Calculated properties

PET-MAD-S 1.6 (machine-learned potential) predicts that monoclinic Ba3Ag3AuIn2 in Cm has a bulk modulus of 37 GPa.
HSEsol gives trigonal RuCoPbO6 in P312 a largest spin moment on one atom of 0.948 μB.